Simulation summary

Task: estimate the TPSS result for MgLa₂Y [P4mm] (remark: doubtful: it includes the strain energy of another functional's geometry).
Answer: heat of formation -0.04 eV atom⁻¹

Q: What does PBEsol give for double perovskite Ba₂YSbO₆?
A: The heat of formation is -2.77 eV atom⁻¹.

Q: What does HSE06 give for Co₄Ni [Immm] (remark: doubtful: the cell isn't fully relaxed)?
A: The heat of formation is -0.17 eV atom⁻¹.

Task: estimate the WC result for GaVO4 [Cmcm] (remark: doubtful: it includes the strain energy of another functional's geometry).
Answer: heat of formation -2.20 eV atom⁻¹